Computed values

| compound | symmetry | theory | remark | formation energy [eV per atom] |
|---|---|---|---|---|
| Hf3TaAl2C2 | P3m1 | GGA-PBEsol | - | -0.70 |
| BaRhPO6 | P312, no. 149 | optPBE-vdW | - | -1.91 |
| cubic antiperovskite Mn3InN | - | DFT-LDA | - | -0.32 |
| Cs2Rb6TeSe3 | Fmm2 | SevenNet-0 (machine-learned potential) | - | -1.06 |
| NiAu5Pd2 | C222, no. 21 | PET-OMat-S (machine-learned potential) | - | -0.04 |
| ordered Sr0.5Ca0.5F | R-3m, no. 166 | GGA-PBEsol | - | -2.90 |
| MgLuYAl | F-43m, no. 216 | MS1 | - | -0.28 |
| Po3Se4S2 | P1, no. 1 | SCAN | doubtful: it includes the strain energy of another functional's geometry | 0.03 |
| Au6CdAg | Cmmm, no. 65 | r2SCAN+D3(BJ)-ATM | - | -0.11 |
| InAl3P2Sb2 | Cm | PBEsol+SOC | doubtful: it includes the strain energy of another functional's geometry | -0.21 |
| ordered W0.5Mo0.5C | Pmm2, no. 25 | r2SCAN meta-GGA | - | -0.22 |
| CaNiRuGe2 | I-4m2, no. 119 | r2SCAN meta-GGA | - | -0.57 |
| K2TaSCl5 | I4mm | N12 | doubtful: it includes the strain energy of another functional's geometry | -1.49 |
| CaBe3 | P6_3/mmc, no. 194 | DFT-LDA | doubtful: it includes the strain energy of another functional's geometry | 0.25 |
| Ga5In3N6As2 | P3m1, no. 156 | GGA-PBEsol | - | -0.14 |
| MgPd3Ni2 | P-3m1, no. 164 | GGA-PBEsol | - | -0.18 |